DFT results

## Cd3HgS2Se2 (R3m), (11-20) surface, thickness t = 4.2 Å
PBEsol results
electron affinity χ: 3.98 eV

## TeO3 (P6322), neutral vacancy on the tellurium sublattice, 48-atom host supercell, O-rich regime
r2SCAN results
remark: doubtful
E_form: 8.52 eV

## TiWCo3Al3 (P-4m2)
r2SCAN+rVV10 results
density of states within about 0.4 eV of the Fermi energy: 0.563 states/eV per atom
DOS spin polarization near EF: -26.80 %
maximum atom-resolved spin moment: 1.829 Bohr magnetons

## LiCoC4O4 (P-43m), B substituting for C, 12.5% B
AM05 results
total spin moment per cell: 1 Bohr magnetons
maximum atom-resolved spin moment: 0.485 Bohr magnetons